Simulation summary

an O vacancy with added F near the interface of amorphous Al2O3 on bixbyite In2O3(001), 0.0 Å into the bixbyite In2O3 from interface 1
functional: HSE
remark: one site in one model; not checked against measurements
binding energy (positive if bound) relative to interstitial F 7.2 Å into the bixbyite In2O3 (Fermi level at the VBM of bixbyite In2O3): 1.46 eV
binding energy (positive if bound) relative to interstitial F 7.2 Å into the bixbyite In2O3 (Fermi level at mid-gap of bixbyite In2O3): 4.06 eV
binding energy (positive if bound) relative to interstitial F 7.2 Å into the bixbyite In2O3 (Fermi level at the CBM of bixbyite In2O3): 3.72 eV